{"compound": "SrAuSi₂", "space_group": "P2₁/m, no. 11", "method": "r²SCAN", "real relative permittivity (n² − k²) at 633 nm": 3.7, "imaginary relative permittivity (2nk) at 633 nm": 19}
{"compound": "NbPtAu", "space_group": "Cmcm, no. 63", "method": "r²SCAN", "real relative permittivity (n² − k²) at 633 nm": 0.97, "imaginary relative permittivity (2nk) at 633 nm": 25}
{"compound": "ZrPd3Zn2", "space_group": "P-3m1", "method": "r²SCAN", "real relative permittivity (n² − k²) at 633 nm": -1.9, "imaginary relative permittivity (2nk) at 633 nm": 10}
{"compound": "Mg₂AgGe", "space_group": "P4/mmm, no. 123", "method": "r²SCAN", "real relative permittivity (n² − k²) at 633 nm": -24, "imaginary relative permittivity (2nk) at 633 nm": 10}
{"compound": "BaBi₂CuS₄", "space_group": "Cmcm, no. 63", "method": "r2SCAN+rVV10", "real relative permittivity (n² − k²) at 633 nm": 17, "imaginary relative permittivity (2nk) at 633 nm": 6.8}
{"compound": "Zr6AuIn", "space_group": "Pm-3", "method": "r²SCAN", "real relative permittivity (n² − k²) at 633 nm": -19, "imaginary relative permittivity (2nk) at 633 nm": 24}
{"compound": "AgAu₃Zn₄", "space_group": "R3̄m, no. 166", "method": "r²SCAN", "real relative permittivity (n² − k²) at 633 nm": -11, "imaginary relative permittivity (2nk) at 633 nm": 8.5}
{"compound": "LaFe2Ge2", "space_group": "I4/mmm", "method": "r²SCAN", "real relative permittivity (n² − k²) at 633 nm": 3.3, "imaginary relative permittivity (2nk) at 633 nm": 15}
{"compound": "Zr₂IrAu", "space_group": "Amm2, no. 38", "method": "r²SCAN", "real relative permittivity (n² − k²) at 633 nm": 2.5, "imaginary relative permittivity (2nk) at 633 nm": 17}
{"compound": "Nb₂CTeSe", "space_group": "P3m1, no. 156", "method": "r2SCAN+rVV10", "real relative permittivity (n² − k²) at 633 nm": 12, "imaginary relative permittivity (2nk) at 633 nm": 12}
{"compound": "Lu₃Ru₂Pd", "space_group": "P4/mmm, no. 123", "method": "r²SCAN", "real relative permittivity (n² − k²) at 633 nm": -4.3, "imaginary relative permittivity (2nk) at 633 nm": 13}
{"compound": "Rh₅Pt₃", "space_group": "P4/mmm, no. 123", "method": "r²SCAN", "real relative permittivity (n² − k²) at 633 nm": -30, "imaginary relative permittivity (2nk) at 633 nm": 30}
{"compound": "HfPd₂Zn₂", "space_group": "C2/c, no. 15", "method": "r²SCAN", "real relative permittivity (n² − k²) at 633 nm": -2.2, "imaginary relative permittivity (2nk) at 633 nm": 22}
{"compound": "Pd2Cu9Au", "space_group": "P4/mmm", "method": "r²SCAN", "real relative permittivity (n² − k²) at 633 nm": -13, "imaginary relative permittivity (2nk) at 633 nm": 14}
{"compound": "MgZn₂Ga₈", "space_group": "C2/m, no. 12", "method": "r²SCAN", "real relative permittivity (n² − k²) at 633 nm": -48, "imaginary relative permittivity (2nk) at 633 nm": 26}
{"compound": "SrAu₄In₄", "space_group": "P4₂/nmc, no. 137", "method": "r²SCAN", "real relative permittivity (n² − k²) at 633 nm": -13, "imaginary relative permittivity (2nk) at 633 nm": 18}